Computed values

ordered InAs0.5Sb0.5 [P-4m2, no. 115] by DFT (LDA) -> volume per atom 31 Å^3/atom
Chevrel-phase Mo6LiSe8, (0001)-plane biaxial strain: -1.5% by GFN1-xTB (tight binding) -> volume per atom 20 Å^3/atom
ordered Hf0.25Ti0.75O2 [C2/m, no. 12], +0.75% uniaxial deformation along [001] by hybrid DFT (HSE06) -> theoretical band gap Eg 3.4 eV
CoAl3 intermetallic [Pm-3m, no. 221], -3% uniaxial deformation along [111] by DFT (r2SCAN) -> softest optical mode frequency at q = 0 (negative if unstable) 152.2 cm⁻¹
Bi3GaO6 (bismuth gallium oxide) [R3, no. 146] by DFT (PBE) -> heat of formation -1.3 eV per atom
gamma-Zn3P2O8, +2% strain along [010], no Poisson relaxation by DFT (PBEsol) -> mean nearest-neighbour distance 1.640 Å, minimum first-shell distance around Zn 1.936 Å, d_max from Zn to its first coordination shell 2.280 Å
CuIn intermetallic [P3m1, no. 156] by DFT (PBE) -> N(E) within ~0.2 eV of EF 0.366 states/eV per atom, Fermi velocity averaged over the Fermi surface 8.861 10⁵ m/s
ordered SnS1.5Se0.5 [Imm2, no. 44], +1.5% biaxial strain in (001), no Poisson relaxation by PBE+D3(BJ) -> E_strained − E_unstrained 3.058 meV atom⁻¹, half-trace of the in-plane stress tensor (compression negative) 1.296 GPa
PbZrO3 (lead zirconium oxide) [Amm2, no. 38] by DFT (LDA) -> theoretical band gap Eg 2.6 eV
OsO3 [Pm-3m] by DFT (PBEsol) (remark: doubtful: two programs disagree under PBEsol) -> volume per atom 13 Å^3/atom
Ga4Au4Se6TeS [Amm2, no. 38] by DFT (PBE) -> hole conductivity effective mass (directional harmonic mean) 0.659 m_e
Ga2Mn6CN [P4/mmm, no. 123], -1.5% uniaxial deformation along [001] by rSCAN -> theoretical band gap Eg 0.0 eV
NaSr2OsS6 (sodium strontium osmium sulfide) [Fm-3m, no. 225], 1.5 GPa by DFT (PBEsol) -> cell parameter a 9.503 Å, mass density 4.495 g/cm³, mean nearest-neighbour distance 2.524 Å, minimum first-shell distance around Na 2.457 Å, d_max from Na to its first coordination shell 2.457 Å, volume change -2.568 %
AlNbO4 (aluminum niobium oxide) [P-4m2, no. 115], 8 GPa by DFT (PBE) -> theoretical lowest direct band-gap energy E_dir 2.268 eV
Ta2O5 (tantalum oxide) [Pmm2, no. 25] by DFT (r2SCAN) -> heat of formation -3.1 eV per atom [experiment: Ta2O5 (phase not stated): formation enthalpy -2100 kJ/mol (298 K)]
Ni3CoGeSi3 [Pm, no. 6] by PW91 (remark: doubtful: it includes the strain energy of another functional's geometry) -> heat of formation -0.4 eV per atom